Calculated properties

Calculations on V6AuAl5 [Immm, #71] with r²SCAN yield a V 3d PDOS at EF (states/eV/V atom) of 0.37, an Au 5d PDOS at EF (states/eV/Au atom) of 0.045 and an Al 3p PDOS at EF (states/eV/Al atom) of 0.088.
With r²SCAN, we obtain for PuZn2P2 [P-3m1, #164] a Pu 6d PDOS at EF (states/eV/Pu atom) of 0.18, a Pu 5f PDOS at EF (states/eV/Pu atom) of 0.59, a Zn 3d PDOS at EF (states/eV/Zn atom) of 0.003 and a P 3p PDOS at EF (states/eV/P atom) of 0.039.
Calculations on VRu4Ga3 [I4/mmm, #139] with r²SCAN yield a V 3d PDOS at EF (states/eV/V atom) of 0.41, a Ru 4d PDOS at EF (states/eV/Ru atom) of 1.04, a Ga 4s PDOS at EF (states/eV/Ga atom) of 0.023 and a Ga 4p PDOS at EF (states/eV/Ga atom) of 0.13.
With r²SCAN, we obtain for Zr2Ni3Al5 [Cmc21, #36] a Zr 4d PDOS at EF (states/eV/Zr atom) of 0.76, a Ni 3d PDOS at EF (states/eV/Ni atom) of 0.30 and an Al 3p PDOS at EF (states/eV/Al atom) of 0.23.
Calculations on LaPdAs2 [Cmcm, #63] with r²SCAN yield a La 5d PDOS at EF (states/eV/La atom) of 0.27, a La 4f PDOS at EF (states/eV/La atom) of 0.13, a Pd 4d PDOS at EF (states/eV/Pd atom) of 0.34, an As 4s PDOS at EF (states/eV/As atom) of 0.044 and an As 4p PDOS at EF (states/eV/As atom) of 0.35.
Calculations on InNbTe2 [P-6m2, #187] with r2SCAN+rVV10 yield an In 5s PDOS at EF (states/eV/In atom) of 0.14, an In 5p PDOS at EF (states/eV/In atom) of 0.31, a Nb 4d PDOS at EF (states/eV/Nb atom) of 1.01, a Te 5s PDOS at EF (states/eV/Te atom) of 0.012 and a Te 5p PDOS at EF (states/eV/Te atom) of 0.19.
Calculations on Yb4Os7Ge6 [Im-3m] with r²SCAN yield an Yb 5d PDOS at EF (states/eV/Yb atom) of 0.26, an Yb 4f PDOS at EF (states/eV/Yb atom) of 0.87, an Os 5d PDOS at EF (states/eV/Os atom) of 0.93, a Ge 4s PDOS at EF (states/eV/Ge atom) of 0.011 and a Ge 4p PDOS at EF (states/eV/Ge atom) of 0.24.
Calculations on ScZrIr2Ga4 [Amm2, #38] with r²SCAN yield a Sc 3d PDOS at EF (states/eV/Sc atom) of 0.77, a Zr 4d PDOS at EF (states/eV/Zr atom) of 0.97, an Ir 5d PDOS at EF (states/eV/Ir atom) of 0.49, a Ga 4s PDOS at EF (states/eV/Ga atom) of 0.027 and a Ga 4p PDOS at EF (states/eV/Ga atom) of 0.30.
Calculations on SrMgRhZn2 [P4/mmm, #123] with r²SCAN yield a Sr 4d PDOS at EF (states/eV/Sr atom) of 0.72, a Rh 4d PDOS at EF (states/eV/Rh atom) of 0.18 and a Zn 3d PDOS at EF (states/eV/Zn atom) of 0.007.
Calculations on YCo9Si4 [I4/mcm, #140] with r²SCAN yield an Y 4d PDOS at EF (states/eV/Y atom) of 0.37, a Co 3d PDOS at EF (states/eV/Co atom) of 0.32 and a Si 3p PDOS at EF (states/eV/Si atom) of 0.21.
With r²SCAN, we obtain for Y2NiSn6 [Cmmm, #65] an Y 4d PDOS at EF (states/eV/Y atom) of 0.48, a Ni 3d PDOS at EF (states/eV/Ni atom) of 0.27, a Sn 5s PDOS at EF (states/eV/Sn atom) of 0.029 and a Sn 5p PDOS at EF (states/eV/Sn atom) of 0.23.
With r²SCAN, we obtain for MnNi2AgN [P4/mmm, #123] a Mn 3d PDOS at EF (states/eV/Mn atom) of 0.11, a Ni 3d PDOS at EF (states/eV/Ni atom) of 0.57, an Ag 4d PDOS at EF (states/eV/Ag atom) of 0.024 and a N 2p PDOS at EF (states/eV/N atom) of 0.14.
With r²SCAN, we obtain for Li6Tl3In [P21/m] a Tl 6s PDOS at EF (states/eV/Tl atom) of 0.074, a Tl 6p PDOS at EF (states/eV/Tl atom) of 0.59, an In 5s PDOS at EF (states/eV/In atom) of 0.075 and an In 5p PDOS at EF (states/eV/In atom) of 0.54.
With r²SCAN, we obtain for ThGa [Pnma, #62] a Th 6d PDOS at EF (states/eV/Th atom) of 0.89, a Th 5f PDOS at EF (states/eV/Th atom) of 0.19, a Ga 4s PDOS at EF (states/eV/Ga atom) of 0.022 and a Ga 4p PDOS at EF (states/eV/Ga atom) of 0.25.
With r²SCAN, we obtain for Ba3Ge2Si2 [C2/m, #12] a Ba 5d PDOS at EF (states/eV/Ba atom) of 0.25, a Ge 4s PDOS at EF (states/eV/Ge atom) of 0.010, a Ge 4p PDOS at EF (states/eV/Ge atom) of 0.48 and a Si 3p PDOS at EF (states/eV/Si atom) of 0.16.
Calculations on WPt12Ga3 [P4/mmm, #123] with r²SCAN yield a W 5d PDOS at EF (states/eV/W atom) of 1.12, a Pt 5d PDOS at EF (states/eV/Pt atom) of 0.53, a Ga 4s PDOS at EF (states/eV/Ga atom) of 0.021 and a Ga 4p PDOS at EF (states/eV/Ga atom) of 0.069.
With r²SCAN, we obtain for Ti4Cr2Ga3C3 [C2/c] a Ti 3d PDOS at EF (states/eV/Ti atom) of 0.59, a Cr 3d PDOS at EF (states/eV/Cr atom) of 0.64, a Ga 4s PDOS at EF (states/eV/Ga atom) of 0.013, a Ga 4p PDOS at EF (states/eV/Ga atom) of 0.12 and a C 2p PDOS at EF (states/eV/C atom) of 0.040.
Calculations on SrLa5In6 [Immm] with r²SCAN yield a Sr 4d PDOS at EF (states/eV/Sr atom) of 0.36, a La 5d PDOS at EF (states/eV/La atom) of 0.82, a La 4f PDOS at EF (states/eV/La atom) of 0.077, an In 5s PDOS at EF (states/eV/In atom) of 0.036 and an In 5p PDOS at EF (states/eV/In atom) of 0.30.
Calculations on Sc6IrPd5 [Cmmm, #65] with r²SCAN yield a Sc 3d PDOS at EF (states/eV/Sc atom) of 0.59, an Ir 5d PDOS at EF (states/eV/Ir atom) of 0.35 and a Pd 4d PDOS at EF (states/eV/Pd atom) of 0.21.
Calculations on Y4AuBiSe2 [P2/m, #10] with r2SCAN+rVV10 yield an Y 4d PDOS at EF (states/eV/Y atom) of 0.74, an Au 5d PDOS at EF (states/eV/Au atom) of 0.060, a Bi 6s PDOS at EF (states/eV/Bi atom) of 0.005, a Bi 6p PDOS at EF (states/eV/Bi atom) of 0.12 and a Se 4p PDOS at EF (states/eV/Se atom) of 0.074.
With r²SCAN, we obtain for Zr2P [Cmmm] a Zr 4d PDOS at EF (states/eV/Zr atom) of 0.87 and a P 3p PDOS at EF (states/eV/P atom) of 0.093.
Calculations on Cu6Au5Sb [Immm] with r²SCAN yield a Cu 3d PDOS at EF (states/eV/Cu atom) of 0.10, an Au 5d PDOS at EF (states/eV/Au atom) of 0.080, a Sb 5s PDOS at EF (states/eV/Sb atom) of 0.077 and a Sb 5p PDOS at EF (states/eV/Sb atom) of 0.46.
Calculations on CaAg8Te6 [R-3, #148] with r2SCAN+rVV10 yield an Ag 4d PDOS at EF (states/eV/Ag atom) of 0.15, a Ca 3d PDOS at EF (states/eV/Ca atom) of 0.15, a Te 5s PDOS at EF (states/eV/Te atom) of 0.008 and a Te 5p PDOS at EF (states/eV/Te atom) of 0.95.
Calculations on MnNi5Se [P4/mmm, #123] with r²SCAN yield a Mn 3d PDOS at EF (states/eV/Mn atom) of 0.063, a Ni 3d PDOS at EF (states/eV/Ni atom) of 0.52 and a Se 4p PDOS at EF (states/eV/Se atom) of 0.12.
Calculations on HfTiN2 [I41/amd, #141] with r²SCAN yield a Hf 5d PDOS at EF (states/eV/Hf atom) of 0.34, a Ti 3d PDOS at EF (states/eV/Ti atom) of 0.94 and a N 2p PDOS at EF (states/eV/N atom) of 0.10.
Calculations on Cs2Pd2NpTe4 [C2/m, #12] with r2SCAN+rVV10 yield a Pd 4d PDOS at EF (states/eV/Pd atom) of 0.68, a Np 6d PDOS at EF (states/eV/Np atom) of 0.14, a Np 5f PDOS at EF (states/eV/Np atom) of 0.77, a Te 5s PDOS at EF (states/eV/Te atom) of 0.016 and a Te 5p PDOS at EF (states/eV/Te atom) of 0.56.
Calculations on WPdPt4 [Pmmm, #47] with r²SCAN yield a W 5d PDOS at EF (states/eV/W atom) of 0.68, a Pd 4d PDOS at EF (states/eV/Pd atom) of 0.93 and a Pt 5d PDOS at EF (states/eV/Pt atom) of 0.57.
Calculations on Hf3Ti3CoTe2 [P-62m, #189] with r²SCAN yield a Hf 5d PDOS at EF (states/eV/Hf atom) of 0.59, a Ti 3d PDOS at EF (states/eV/Ti atom) of 0.86, a Co 3d PDOS at EF (states/eV/Co atom) of 0.55, a Te 5s PDOS at EF (states/eV/Te atom) of 0.009 and a Te 5p PDOS at EF (states/eV/Te atom) of 0.030.
Calculations on CsBa2SnS4 [Cmcm, #63] with r2SCAN+rVV10 yield a Ba 5d PDOS at EF (states/eV/Ba atom) of 0.008, a Sn 5s PDOS at EF (states/eV/Sn atom) of 0.11, a Sn 5p PDOS at EF (states/eV/Sn atom) of 0.072 and a S 3p PDOS at EF (states/eV/S atom) of 0.043.
Calculations on TaRh6Zn5 [Cmmm] with r²SCAN yield a Ta 5d PDOS at EF (states/eV/Ta atom) of 0.32, a Rh 4d PDOS at EF (states/eV/Rh atom) of 0.45 and a Zn 3d PDOS at EF (states/eV/Zn atom) of 0.016.
With r2SCAN+U, we obtain for Cu3CoO6 [Cmmm, #65] a Cu 3d PDOS at EF (states/eV/Cu atom) of 0.21, a Co 3d PDOS at EF (states/eV/Co atom) of 0.20 and an O 2p PDOS at EF (states/eV/O atom) of 0.20.
Calculations on Sc3Sb2 [Pnma] with r²SCAN yield a Sc 3d PDOS at EF (states/eV/Sc atom) of 0.97, a Sb 5s PDOS at EF (states/eV/Sb atom) of 0.005 and a Sb 5p PDOS at EF (states/eV/Sb atom) of 0.077.